{"compound": "Cd6AgTlO8", "space_group": "#225", "system": "(100) surface", "method": "r²SCAN", "surface energy [J/m²]": 0.7}
{"compound": "NiCu2Cl6", "space_group": "#12", "system": "(001) surface", "method": "r2SCAN+U", "ionization energy [eV]": 7.2}
{"compound": "Ru2Co2YLa", "space_group": "#115", "system": "(001) surface", "method": "GGA-PBEsol", "surface energy [J/m²]": 1.7}
{"compound": "YC", "space_group": "#62", "method": "r2SCAN+rVV10", "volume [Å³ per atom]": 17}